Calculated properties

GGA-PBEsol gives rock-salt SrSe [Fm-3m] (-2.4% biaxial strain in the (001) plane) a strain energy of 14.14 meV atom⁻¹ and a direction-averaged in-plane stress σ_ip (positive for tension) of -3.321 GPa.
PET-OMat-S+D3(BJ) (machine-learned potential) gives the cesium rubidium cadmium arsenide CsRbCd2As2 [No. 164] a G_Hill of 17.11 GPa, an aggregate Young's modulus Y (VRH) of 42.08 GPa, a C11 of 68.69 GPa, a C12 of 24.27 GPa, a C13 of 8.75 GPa and a C33 of 33.22 GPa.
r²SCAN predicts that LuHfSbO6 [P312] has a lowest zone-center optical phonon frequency (negative if imaginary) of 84.55 1/cm, a ⟨ε_∞⟩ of 3.917, a n_avg (long-wavelength limit, mean over directions) of 1.979 and an optical anisotropy Δn (n_e − n_o) of -0.163.
PBEsol+D3 predicts that Hg2Mg4S3Se3 [No. 156] has a m_e* of 0.11 m_0.
PET-MAD-S 1.6 (machine-learned potential) predicts that the magnesium potassium gallium sulfide Mg2KGaS4 [No. 121] (remark: without LO-TO splitting) has a highest Γ-point phonon frequency of 354 1/cm.
r²SCAN predicts that GaB2Sb3 [P3m1] has a cell volume per atom of 21.4 Å³/atom.
SevenNet-0 (machine-learned potential) predicts that the Rh-Au-Ag compound RhAuAg4 [No. 47] has a formation enthalpy of 0.11 eV/atom.
rVV10 gives SnCdTe2 [P3m1] (+3% biaxial strain in the (0001) plane, other dimensions held) a lowest zone-center optical phonon frequency (negative if imaginary) of 14.36 1/cm.
r²SCAN predicts that SeSnTe3Zn2 [No. 8] has a mean interatomic distance between selenium and its 3 nearest neighbouring atoms of 2.526 angstrom and a mean interatomic distance between tellurium and its 3 nearest neighbouring atoms of 2.697 angstrom.
PET-OMat-S (machine-learned potential) gives HfTiGe [Ima2] a polycrystalline shear wave velocity of 3.053 km/s and a θ_D from elastic constants of 384.2 K.
r²SCAN gives the Hf-Cr compound Hf4Cr [No. 87] (fixed Hf4W cell) an electronic density of states near the Fermi level (within about 0.2 eV) of 1.180 states/eV per atom.
r²SCAN predicts that the aluminum niobium oxide Al3NbO7 [No. 63] (remark: without LO-TO splitting) has a highest Γ-point phonon frequency of 1115 1/cm.
SCAN+rVV10 predicts that Al4As2PSb [No. 111] has a cell volume per atom of 23.6 Å³/atom.
HSE gives the La-Y-Cd compound LaY2Cd [No. 123] (fixed LaY2In cell) an electronic density of states near the Fermi level (within about 0.2 eV) of 0.962 states/eV per atom and a mean magnitude of the group velocity on the Fermi surface of 3.413 10⁵ m/s.
PET-OMAD-S (machine-learned potential) gives Mo2AsP [Pmc21] a G_Hill of 93.82 GPa, an aggregate Young's modulus Y (VRH) of 241.3 GPa, a Poisson's ratio (Hill) of 0.286, a longitudinal sound velocity v_l (polycrystalline) of 6.170 km/s, a polycrystalline shear wave velocity of 3.379 km/s and a θ_D from elastic constants of 454.4 K.
PET-MAD-S 1.6 (machine-learned potential) predicts that MgY2B6 [P6/mmm] has a formation enthalpy of -0.50 eV/atom.